DFT results

ordered Ni₃Sn₀.₅Si₀.₅ in P4/mmm, #123 | r²SCAN (remark: the magnetic order is undecided) | maximum local magnetic moment 0.13 μB | magnetization 0.04 T | absolute value of the spin polarization at EF 56 % | min(E_non-FM) − EFM 3 meV per magnetic atom
orthorhombic Ba₂ZnAs₂ (010)/monoclinic HfO₂ (111̄) junction | r2SCAN+rVV10 | separation work 0.648 J/m² | shortest interfacial contact distance 2.50 angstrom | interface dipole -1.23 eV
cubic HfC (100)/cubic FeNi₃ (100) junction | r2SCAN+rVV10 | separation work 3.16 J/m² | shortest interfacial contact distance 2.08 angstrom | ΔΦ (film relative to the substrate) -0.912 eV
MoYN₃ in C2/c, #15 | r2SCAN+rVV10 | DFT (r2SCAN+rVV10) work of adhesion to the copper (001) surface 2.07 J/m² | excess energy per unit area of the interface with copper (001) at the r²SCAN+rVV10 level 1.47 J/m² | wetting ratio with the copper (001) surface calculated using r2SCAN with the rVV10 van der Waals correction 0.51
Cmcm ZrGe2(010) on Fm-3m LaP(100) | r2SCAN+rVV10 | shortest interfacial contact distance 2.44 angstrom | interface dipole 0.833 eV
Co₃MnGe₂ in P3̄m1, #164 | r²SCAN | lattice mismatch strain with the InP(001) substrate at the best simple match 3.8 %
Fm-3m Au(110) on Fm-3m PbF2(110) | r2SCAN+rVV10 with HSE06 band edges (remark: this method failed a lab check: a barrier's change between two metals on one substrate) | n-type Schottky barrier 2.15 eV | p-type Schottky barrier 3.28 eV
tetragonal BaTiO₃ (100) with a cubic TiPtGe (110) overlayer | r2SCAN+rVV10 with HSE06 band edges | valence band offset Ev(film) − Ev(substrate) 3.05 eV | conduction band offset Ec(film) − Ec(substrate) 1.27 eV
cubic Ar (100)/orthorhombic SrBi₂Ta₂O₉ (100) junction | r2SCAN+rVV10 | separation work 0.163 J/m² | shortest interfacial contact distance 3.26 angstrom | interface dipole -0.375 eV
cubic TiN (100)/tetragonal PrOI (001) junction | r2SCAN+rVV10 | shortest interfacial contact distance 3.19 angstrom | interface dipole -0.303 eV
Bi2Se3 on CdI2 | HSE06 with r2SCAN's spin-orbit shift | computed band gap of the bottom layer 3.12 eV | computed band gap of the top layer 0.915 eV
Ca on CdSe(10-10) | r2SCAN with HSE06 band edges (remark: this method failed a lab check: a barrier's change between two contacts on one III–V crystal; this method failed a lab check: a barrier's change between two nitrides or other such compounds on Si or Ge) | n-type Schottky barrier -0.422 eV | p-type Schottky barrier 1.84 eV
orthorhombic Hf₃AlN (001)/hexagonal ScAl₃C₃ (0001) junction | r2SCAN+rVV10 | shortest interfacial contact distance 2.31 angstrom | interface dipole 2.02 eV
hexagonal TaS₂ (0001)/cubic ScF₃ (110) junction | r2SCAN+rVV10 | shortest interfacial contact distance 2.94 angstrom | interface dipole -0.939 eV
rhombohedral MnTiO₃ (0001)/rhombohedral CaCO₃ (0001) junction | r2SCAN+rVV10 | separation work 1.44 J/m² | shortest interfacial contact distance 2.29 angstrom | interface dipole 1.51 eV
vertical WSeTe/MoTe₂ heterostructure of monolayers | r2SCAN+rVV10 with HSE06 band edges | conduction band offset Ec(top layer) − Ec(bottom layer) 0.497 eV